At the HSE06 on r2SCAN geometries level, an O atom (bonded to 1 In and 2 Ga; 3.90 Å from the defect) at interstitial H (charge +1; as a hydroxyl; nearest metals In at 2.6 Å, In at 2.8 Å, In at 2.8 Å, Ga at 3.3 Å and In at 3.6 Å) in amorphous indium-gallium oxide (2:1 In:Ga) (remark: such values missed their lab check; a learned potential made the glass) shows a nuclear quadrupole coupling constant C_Q of ¹⁷O of 2.53 MHz.